Computed values

compound  symmetry  functional  remark  bulk modulus B_0 [GPa]
KRbGa₂F₆ (potassium rubidium gallium fluoride)  P1  DFT (PBEsol)  -  19
Ag₂PtF₆ (silver platinum fluoride)  R-3  DFT (LDA)  doubtful: it relaxed to a cell whose proportions differ from the given one's by over 8%  50
MgTa2C  P63/mmc  DFT (PBEsol)  -  151
Li4CuNBr2  Immm  DFT (PBEsol)  -  37
Nb3Mo2  I4/mmm  DFT (PBEsol)  -  222
Cu1 S2 Se1 Sn1 Y1  Cc  SevenNet-l3i5 (machine-learned potential)  -  38
C1 Ge1 Sn2  R3m  PET-OMAD-S (machine-learned potential)  -  74
S2 Se2 Ti1 W1  P-6m2  HSE06+D3(BJ)  -  64
intermetallic Ag₃Cu₅  Cmmm  PET-MAD-S 1.6 (machine-learned potential)  -  115
C1 N2 Ta6  P312  DFT (PBEsol)  -  299
Nb3 Se4 Te4 W1  P3m1  rVV10  -  41
Hg8S3Se5  R3m  DFT (PBEsol)  -  54